{"compound": "the reaction Al(CH3CH(CH2)CH3)2(Me-amd)* → Al(CH3CH(CH2)CH3)2* + Me-amd* on Al-terminated Ni2Al3(10-11)", "system": "Me-amd: N,N'-dimethylacetamidinate", "method": "rev-vdW-DF2", "remark": "this method missed its lab check", "ETS − EIS, with the adsorbed reactant as initial state [eV]": 0.36, "transition-state energy referenced to the vapour-phase reactant [eV]": -2.00}
{"compound": "the reaction Ir(EtCp)(cod)* → Ir(cod)* + (EtCp)* on Ir(211)", "system": "cod: 1,5-cyclooctadiene", "method": "RPBE//rev-vdW-DF2", "remark": "an adsorbate's ring lies on the surface, and has nearly left its metal", "ETS − EIS, with the adsorbed reactant as initial state [eV]": 0.15}
{"compound": "CH₃CH₂I* → CH₃CHI* + H* on Ru(0001) already carrying 5.9 × 10¹⁴ Cl adatoms/cm²", "system": "periodic surface cell of 1.02 square nanometres", "method": "RPBE//rev-vdW-DF2", "remark": "the barrier may be too high, as the path starts above the reactants' lowest state", "ETS − EIS, with the adsorbed reactant as initial state [eV]": 1.48, "Ea,rev (from separately adsorbed products) [eV]": 0.56}
{"compound": "the reaction CH3CH(CH3)OH* → CH3C(CH3)OH* + H* on Rh(111) precovered with 1.3 hfac per nm²", "system": "1.57 nm² cell, hfac: hexafluoroacetylacetonate", "method": "r2SCAN+rVV10//rev-vdW-DF2", "remark": "the same calculation in rev-vdW-DF2 missed its lab check on clean surfaces' barriers; the slab's lower magnetic state isn't used", "ETS − EIS, with the adsorbed reactant as initial state [eV]": 1.03}
{"compound": "the reaction NO* → N* + O* on Al/Ru-terminated RuAl(110)", "method": "optB88-vdW//rev-vdW-DF2", "remark": "the same calculation in rev-vdW-DF2 missed its lab check", "ETS − EIS, with the adsorbed reactant as initial state [eV]": 0.19}